First-principles data

Task: estimate the harmonic transition-state theory on optB88-vdW//rev-vdW-DF2 result for MoO₂Br₂* → MoOBr₂* + O* on Mo(110) precovered with 3.6 Br/nm² (lateral cell area: 1.12 nm²) (remark: the same calculation in rev-vdW-DF2 missed its lab check on clean surfaces' barriers; the layer rearranges into a higher form than its reference, and a lower one may exist; may be too fast, as any rise to the separated fragments isn't counted).
Answer: log10 of the reaction probability per collision from the gas (300 °C, if the layer doesn't block it) 0.0

Q: What does harmonic transition-state theory on RPBE//rev-vdW-DF2 give for the reaction Ru(cymene)(chd)* → Ru(cyclo[CH2CHCHCHCHCH])(cymene)* + H* on Ru(0001) precovered with 10.1 H per nm² (1.59 nm² cell, chd: 1,3-cyclohexadiene, cymene: p-cymene) (remark: the search may have missed a lower arrangement of the layer; any barrier to entering the layer is left out; may be too fast, as any rise to the separated fragments isn't counted)?
A: The log10 of the reaction probability per collision from the gas (300 °C, if the layer doesn't block it) is -18.6.

Task: estimate the harmonic transition-state theory on r²SCAN+rVV10//rev-vdW-DF2 result for BH₃* → BH₂* + H* on Ir(111) precovered with 7.8 F/nm² (lateral cell area: 1.03 nm²) (remark: the same calculation in rev-vdW-DF2 missed its lab check on clean surfaces' barriers; any barrier to entering the layer is left out; no saddle was found on the path).
Answer: log10 of the reaction probability per collision from the gas (300 °C, if the layer doesn't block it) 0.0

Task: estimate the harmonic transition-state theory on rev-vdW-DF2 result for the elementary step *Si₂H₆ → *SiH₃SiH₂ + *H on tetragonal-phase MoSi₂(110) with mixed Mo/Si termination (remark: this method missed its lab check on barriers; it probably has a faster way to split).
Answer: log10 of the reaction probability per collision from the gas (300 °C) 0.0

Task: estimate the harmonic transition-state theory on optB88-vdW//rev-vdW-DF2 result for the reaction Cu(acac)2* → Cu(acac)* + acac* on Al-terminated θ-CuAl2(001) precovered with 2.7 C2H5 per nm² (1.83 nm² cell, acac: acetylacetonate) (remark: the same calculation in rev-vdW-DF2 missed its lab check on clean surfaces' barriers; the saddle has no imaginary mode on a rigid slab; the surface itself rearranges; may be too fast, as any rise to the separated fragments isn't counted).
Answer: log10 of the reaction probability per collision from the gas (300 °C, if the layer doesn't block it) 0.0

Q: What does harmonic transition-state theory on RPBE//rev-vdW-DF2 give for the surface reaction RhCl(PF₃)₂(ads) → RhCl(PF₃)(ads) + PF₃(ads) on C₂H₅-covered Rh(111) (5.1 C₂H₅ per nm²) (lateral cell area: 1.57 nm²) (remark: may be too fast, as any rise to the separated fragments isn't counted)?
A: The log10 of the reaction probability per collision from the gas (300 °C, if the layer doesn't block it) is -19.4.